## one Na atom on a free-standing octahedral (1T) SnS2 monolayer missing one S atom from the upper face and a nearest S atom from the lower face
RPBE on r2SCAN+rVV10 geometries results
remark: the same calculation in r2SCAN+rVV10 missed its lab check
transition-state energy relative to the isolated atom, for passage through the sheet: -0.74 eV
energy relative to an adatom on the pristine sheet at the transition state for passing through: 1.24 eV

## P-doped SiGe (F-43m, 7.3×10²⁰ cm⁻³, 3.12% of Ge sites substituted), ordered alloy, neutral dopants in a periodic supercell, undoped r2SCAN lattice parameters, without SOC
TASK on r2SCAN geometries results
remark: not checked against measurements
Fermi energy measured from the bottom of the conduction band in the dopant-free host with as many added electrons and a uniform neutralizing background: 0.239 eV

## IF3 + F⁻ channel of DEA to gaseous IF4
ωB97M-V//ωB97X-D3(BJ) results
remark: not checked against measurements
thermodynamic threshold energy at 0 K: -1.52 eV

## gas-phase dissociative ionization e⁻ + W(SiMe3)F5 → W(SiMe3)F4⁺ + F + 2 e⁻
PBE0-D3(BJ)//ωB97X-D3(BJ) results
remark: not checked against measurements; a ground state's spin is unsure
thermodynamic threshold energy at 0 K: 11.84 eV

## activated complex through which Hf(CH3O)4 and Si2H6 exchange ligands in the gas phase to form HfH(CH3O)3 and CH3OSiH2SiH3, on the singlet surface
ωB97X-D3(BJ) results
Hf···O separation in the bond undergoing cleavage: 2.13 Å
order of the breaking hafnium-oxygen bond from Mayer analysis: 0.48
Si···H separation in the bond undergoing cleavage: 1.63 Å
order of the breaking silicon-hydrogen bond from Mayer analysis: 0.60
length of the forming Hf–H bond: 2.05 Å
Mayer bond order of the incipient Hf···H bond: 0.32

## gaseous BMe(OEt), name: ethoxo(methyl)boron
ωB97M-V//ωB97X-D3(BJ) results
ΔE_relax (cation, neutral geometry → cation geometry): -1.74 eV

## H⁻ formation from gaseous Nb(O)H3 by electron-induced ion-pair dissociation, leaving a rearranged Nb(O)H2⁺ fragment
B2GP-PLYP-D3(BJ)//ωB97X-D3(BJ) results
remark: not checked against measurements; a ground state's spin is unsure
thermodynamic threshold energy at 0 K: 10.18 eV

## Si(100)-(2×1):H with one H per dimer Si atom, one impact of a neutral 25 eV Ar atom, incident along the normal, on a line that passes 0.35 Å from H 1.4 Å above the top and 0.28 Å from Si at the top, slab at 0 K
r2SCAN molecular dynamics results
remark: one trajectory, not a mean
final kinetic energy Ek of the atoms left behind after a 420 fs simulation: 4.86 eV
ΔPE at the last time step (420 fs): 13.22 eV
energy transferred to the surrounding solid, modelled by damping, over the full 420 fs trajectory: 6.00 eV

## substitutional S on Al sites at the NiAl(110)/3C-SiC(111) interface (Si-terminated SiC), substituting at the most open Al lattice site, areal density one solute per 1.16 nm², 10:14 cell matching, rotation angle 10.9°, SiC in-plane strains of 1.4% and -0.6%
r²SCAN results
remark: not checked against measurements; an idealized interface, with no sites tried inside the SiC
solute segregation energy, referenced to a substitutional site in bulk NiAl (negative values favour segregation): -1.96 eV

## CO on low-cristobalite SiO2(101) with OSiMe3 and OH densities of 2.4 and 2.4 per nm², respectively, non-dissociative adsorption, θ = 0.61 nm⁻²
RPBE-D3//r2SCAN+rVV10 results
remark: not checked against measurements; one of several forms of this termination
E_ads (negative for stable adsorption): -0.23 eV

## dissociative (e,2e) reaction of gas-phase RhHCl leading to neutral RhH and the Cl⁺ ion
PBE0-D3(BJ)//ωB97X-D3(BJ) results
remark: not checked against measurements
thermodynamic threshold energy at 0 K: 16.14 eV

## fluorine incorporated in place of oxygen in an amorphous oxide of In, Ga and Zn in the atomic ratio 5:1:3, charge state +1, fluoride ion, bond lengths F–Zn 2.01 Å, F–In 2.32 and 2.55 Å
r²SCAN results
remark: a learned potential made the glass
harmonic frequency of the defect's highest localized mode with the host clamped: 344 cm-1
net atomic charge of that F from Bader analysis: -0.80 e

## dissociative (e,2e) reaction of gas-phase CHCl2Br leading to neutral CHCl2 and the Br⁺ ion
B2GP-PLYP-D3(BJ)//ωB97X-D3(BJ) results
remark: this method's mean absolute error is over its lab check's limit
thermodynamic threshold energy at 0 K: 14.10 eV

## aqueous half-reaction [CeF4(H2O)4] + e⁻ ⇌ [CeF4(H2O)2]⁻ + 2 H2O
ωB97M-V/C-PCM//B3LYP-D4 with no outer waters and a literature proton hydration energy results
remark: the same calculation in ωB97M-V/SMD missed its lab check
standard reduction potential on the SHE scale: 0.52 V

## S out-diffusion at the Al/Sc-terminated Al3Sc(111) surface, S areal density 1.1 nm⁻², from the energetically preferred site 2.15–4.3 Å below the surface to that in the top 2.15 Å
RPBE on rescaled rev-vdW-DF2 geometries results
remark: not checked against measurements; metastable, as a structure with a displaced host atom lies over 1 eV lower; the saddle leads to a state with a displaced host atom
overall electronic energy barrier (w/o ZPVE): 0.22 eV

## wurtzite-structure Ga0.75Sc0.25N with 8.33% of its cation sites occupied by Gd, zero external stress, random alloy modelled by one Ga32Sc12Gd4N48 SQS
r2SCAN+rVV10 results
ECN(N): 3.8
mean bond length of nitrogen atoms: 1.998 Å

## alpha-aluminium oxide (R-3c), C interstitial, spin state with total moment 1 μB for defect charge +1 and 0 μB for defect charge 0, metastable form of the defect at charge 0
DD-r2SCAN results
remark: one charge is never the lowest (negative U); one vibration describes it poorly; such values missed their lab check
HR factor, q = +1, starting at the q = 0 geometry: 26
ħω_eff, charge state q = +1, along the +1/0 configuration coordinate: 90 meV
HR factor, q = 0, starting at the q = +1 geometry: 45
ħω_eff, charge state q = 0, along the +1/0 configuration coordinate: 68 meV
PL FWHM (0 K, hole capture, initial charge 0): 0.58 eV

## the reaction CH2CO* → CH2C* + O* on Ir(111)
RPBE//rev-vdW-DF2 results
remark: not checked against measurements
ΔEr (each adsorbed species calculated separately): -0.15 eV

## SrZnSb2 (Pnma), crystal structure from r²SCAN, cell edges b, c, a in order of increasing length
HSE06 + Boltzmann transport with a constant mean free path results
remark: the same calculation in r2SCAN missed its lab check; without dispersion, so weakly bound layers or chains may lie too far apart; its Fermi surface is small, so slight doping could change this greatly
apparent carrier concentration from the magnitude of the mean Hall coefficient at 295 K: 0.0214 ×10²² cm⁻³
Hall mobility per nanometre of carrier mean free path (T = 295 K): 7.15 cm²/(V s)

## CH2NH* → CH2N* + H* on Co(0001)
rev-vdW-DF2 results
remark: not checked against measurements
ΔEr (each adsorbed species calculated separately): -0.46 eV

## o-hafnium dioxide (Pca2_1), Si on the Hf site
DD-RSH-CAM results
remark: a charge may not be stable
acceptor level (0/1-) above Ev: 5.58 eV
acceptor level (0/1-) below Ec: 1.52 eV
double acceptor level (1-/2-) above Ev: 5.77 eV
double acceptor level (1-/2-) below Ec: 1.33 eV

## amorphous InGaZnO_x (In/Ga/Zn molar ratio 2/2/1), O atom (bonded to 2 In and 2 Zn at 1.92 to 2.30 Å), quenched, defect-free, sample ID 8
HSE06 on r2SCAN geometries results
remark: such values missed their lab check; a learned potential made the glass
electric quadrupole coupling constant C_Q of the O-17 nucleus: 2.75 MHz

## Si-doped wurtzite AlN with Si on 6.25% of cation sites and charge-compensating vacancies on 2.08% of cation sites, (0001) film, -3% epitaxial strain, one Al44Si3N48 SQS supercell
r2SCAN+rVV10 results
volume per cation: 19.68 Å^3
c/a lattice parameter ratio: 1.680
average internal parameter u: 0.3735
mean in-plane stress (tensile positive): -16.1 GPa

## rock salt tin monophosphide (Fm-3m), DFT-r2SCAN optimised crystal structure
r2SCAN + SOC results
mean Fermi velocity vF: 14.5 ×10⁵ m/s